Calculated properties

Task: estimate the PET-OMAD-S (machine-learned potential) result for NbMoSnC (niobium molybdenum tin carbide) in P-3m1.
Answer: C44 85.33 GPa, isotropic Poisson ratio (VRH) 0.324, aggregate compressional wave velocity VP 5.371 km s⁻¹, polycrystalline transverse sound velocity 2.739 km s⁻¹ and θD from the mean sound velocity 370.4 K